Calculated properties

r²SCAN+rVV10 gives a 2D sheet of 3R-MoS2 (space group R3m, no. 160) (thickness of 4 layers) (remark: doubtful) an electron affinity χ of 4.53 eV. When MoS2 (P63/mmc) is measured, the electron affinity is 4 eV. PBEsol gives the (110) face of tetragonal AgInS2 (slab thickness = 4.1 Å) an electron affinity χ of 4.06 eV. PBE gives the (111) face of diamond cubic Si (space group Fd-3m, no. 227) (12.6 Å layer with hydrogen surface passivation) an electron affinity χ of 3.78 eV. PBEsol predicts that the (001) face of HfOS (space group P2_13, no. 198) (slab thickness = 8.4 Å) has an electron affinity χ of 2.92 eV. PBEsol predicts that a (0001)-oriented film of Gd2O3 (≈12 Å thick, O → Se substitution at the outermost O sites) has an electron affinity χ of 5.52 eV. HSE06@PBE predicts that the (010) face of CdHgZnTe3 (space group Imm2, no. 44) (slab thickness = 4.6 Å) has an electron affinity χ of 3.40 eV. LDA gives the (100) face of Ag2SnTe3 (space group Imm2, no. 44) (slab thickness = 4.6 Å) an electron affinity χ of 4.40 eV. LDA predicts that the (010) face of Ge4Si3C (space group Cm, no. 8) (slab thickness = 3.8 Å) has an electron affinity χ of 4.48 eV. PBE+D3 predicts that the (100) surface of Ga3PAs2 (space group Imm2) (6.0 Å film) has an electron affinity χ of 4.75 eV. rev-vdW-DF2 predicts that a 2D sheet of PtSSe (space group C2/m, no. 12) (thickness of 3 layers) has an electron affinity χ of 5.04 eV. HSE03 gives the (11-20) face of AlBiO3 (space group R-3, no. 148) (slab thickness = 7.6 Å) an electron affinity χ of 3.08 eV. HSE06 predicts that a 2D sheet of SnPtS4 (space group P2/m, no. 10) (layer number N = 1) has an electron affinity χ of 4.61 eV. PBEsol predicts that the (010) face of Nb2O5 (space group Pmmn, no. 59) (slab thickness = 12.9 Å) has an electron affinity χ of 4.63 eV. Measurements on Nb2O5 (phase not stated) find an electron affinity of 4.33 eV. PBEsol predicts that the (001) face of cubic CsO4Cl (space group F-43m, no. 216) (slab thickness = 12.1 Å) has an electron affinity χ of 1.53 eV. revPBE+D3(BJ) predicts that the (11-20) face of GaAlP2 (space group P3m1, no. 156) (slab thickness = 11.7 Å) has an electron affinity χ of 3.94 eV. PBE+D3 gives the (11-20) surface of Al4BiAs2Sb (space group R3m) (8.5 Å film) an electron affinity χ of 3.85 eV. HSE06 predicts that a (010) film of YScInN3 (about 7 Å thick (on the ordered crystal's own axes), with Lu for the outermost Y) has an electron affinity χ of 2.38 eV. PBE gives the (010) face of M'-type YTaO4 (slab thickness = 16.6 Å) an electron affinity χ of 3.37 eV. PBE gives the (11-20) face of Rb2PdC2 (space group P-3m1, no. 164) (slab thickness = 10.7 Å) an electron affinity χ of 0.46 eV. PBE gives the (010) surface of In3PAsSb (space group Imm2) (6.5 Å film) an electron affinity χ of 4.55 eV. PBE predicts that the (111) face of fluorite-type BaF2 (slab thickness = 10.9 Å) has an electron affinity χ of 1.19 eV. LDA gives a sheet of CrSiTe3 (space group R-3) (1 layer) an electron affinity χ of 4.81 eV. PBEsol+D3(BJ) predicts that the (110) face of chalcopyrite MgSnAs2 (slab thickness = 6.5 Å) has an electron affinity χ of 4.59 eV. PBEsol+D3 gives a 2D sheet of orthorhombic SiP (layer number N = 1) an electron affinity χ of 4.01 eV.